Simulation summary

- hydroxylated α-Al2O3(0001), with 15.3 bridging OH per nm², reaction O-AlMe2* + O3 → O-AlMe(OOOMe)* (oxidant's insertion; following O-H* + AlMe3 → O-AlMe2* + CH4; the grafted Al is bonded to one O and one OH of the surface), 1.37 nm² cell: r2SCAN+rVV10 length of the new Al-O bond in the product 1.82 Å, length of the new C-O bond in the product 1.42 Å